First-principles data

According to DFT-r2SCAN, Zr2PdGa8 (P4/mmm) has a resistivity–mean free path product along the worst axis of 31.3 ×10⁻¹⁶ Ω m². According to DFT-r2SCAN, orthorhombic NiGeSe (No. 29) has a resistivity–mean free path product along the worst axis of 512 ×10⁻¹⁶ Ω m². At the DFT-r2SCAN level, tetragonal Y₂OS (No. 129) shows a resistivity–mean free path product along the worst axis of 136 ×10⁻¹⁶ Ω m². At the DFT-r2SCAN level, hexagonal Zr₂AsP (No. 194) shows a resistivity–mean free path product along the worst axis of 43.1 ×10⁻¹⁶ Ω m². At the DFT-r2SCAN level, orthorhombic Pu₄C₂Cl₅ (No. 71) shows a resistivity–mean free path product along the worst axis of 879 ×10⁻¹⁶ Ω m² and a current spin polarization of -46 %. At the DFT-r2SCAN level, Ba3Pt2In (P21/c) shows a resistivity–mean free path product along the worst axis of 68.5 ×10⁻¹⁶ Ω m². At the DFT-r2SCAN level, monoclinic LaCe₂YS₄ (No. 10) shows a resistivity–mean free path product along the worst axis of 15.9 ×10⁻¹⁶ Ω m². According to DFT-r2SCAN, Sr2Pt4Al3Si (P-4m2) has a resistivity–mean free path product along the worst axis of 34.8 ×10⁻¹⁶ Ω m². At the DFT-r2SCAN level, trigonal MoMnInC (No. 164) shows a resistivity–mean free path product along the worst axis of 81.4 ×10⁻¹⁶ Ω m² and a current spin polarization of -1 %. According to DFT-r2SCAN, tetragonal Co₂CrGe (No. 123) has a resistivity–mean free path product along the worst axis of 26.3 ×10⁻¹⁶ Ω m² and a current spin polarization of 96 %. According to DFT-r2SCAN, AgGaAl4 (P21/m) has a resistivity–mean free path product along the worst axis of 9.87 ×10⁻¹⁶ Ω m². According to DFT-r2SCAN, orthorhombic UIr (No. 63) has a resistivity–mean free path product along the worst axis of 21.7 ×10⁻¹⁶ Ω m². According to DFT-r2SCAN, monoclinic VNiPt₃ (No. 15) has a resistivity–mean free path product along the worst axis of 22.9 ×10⁻¹⁶ Ω m². At the r2SCAN+rVV10 level, monoclinic TaVSe₃ (No. 12) shows a resistivity–mean free path product along the worst axis of 261 ×10⁻¹⁶ Ω m². According to DFT-r2SCAN, tetragonal LaIrPN (No. 129) has a resistivity–mean free path product along the worst axis of 59.0 ×10⁻¹⁶ Ω m². According to DFT-r2SCAN, tetragonal YCuGa₃ (No. 119) has a resistivity–mean free path product along the worst axis of 30.5 ×10⁻¹⁶ Ω m². According to DFT-r2SCAN, hexagonal Zr₅ZnSb₃ (No. 193) has a resistivity–mean free path product along the worst axis of 30.5 ×10⁻¹⁶ Ω m². According to DFT-r2SCAN, tetragonal Sr₂CaPt₄Ga₃ (No. 115) has a resistivity–mean free path product along the worst axis of 25.1 ×10⁻¹⁶ Ω m². At the DFT-r2SCAN level, hexagonal ScMgAu₂Si₂ (No. 187) shows a resistivity–mean free path product along the worst axis of 20.1 ×10⁻¹⁶ Ω m². According to DFT-r2SCAN, LaYInGa (P4mm) has a resistivity–mean free path product along the worst axis of 25.4 ×10⁻¹⁶ Ω m². At the DFT-r2SCAN level, hexagonal CrPt₅ (No. 189) shows a resistivity–mean free path product along the worst axis of 11.6 ×10⁻¹⁶ Ω m². At the DFT-r2SCAN level, Ba3PdIn2 (C2/c) shows a resistivity–mean free path product along the worst axis of 90.2 ×10⁻¹⁶ Ω m². At the DFT-r2SCAN level, orthorhombic Y₃Cu₄Ge₄ (No. 71) shows a resistivity–mean free path product along the worst axis of 46.4 ×10⁻¹⁶ Ω m². According to DFT-r2SCAN, CaV2As2 (I4/mmm) has a resistivity–mean free path product along the worst axis of 60.0 ×10⁻¹⁶ Ω m².